DFT results

We ran r2SCAN meta-GGA on the Σ83 (735)[11-2] symmetric tilt grain boundary in fcc Ag and found that its nearest-neighbor Ag-Ag distance (shortest) is 2.68 Å.

When Ag at the Σ9 (111)/(-1-15)[1-10] asymmetric tilt grain boundary in fcc Cu (substituting for Cu, 3.01 solute atoms per nm²) is calculated with r2SCAN meta-GGA (remark: a lower structure may exist), the nearest-neighbor Ag-Ag distance (shortest) is 2.53 Å, the minimum Ag-Cu distance is 2.69 Å, the net Bader charge of the Ag solute atom is -0.06 e and the dilation normal to the GB plane relative to the clean GB is 0.16 Å.